Q: What does r2SCAN give for P on the Al sublattice at the Σ9 (221)[1-10] symmetric tilt GB of CsCl-ordered NiAl (0.74 nm² per solute atom) (remark: not checked against measurements)?
A: The E_seg,min (from a substitutional site in bulk NiAl, negative if bound) is -1.03 eV.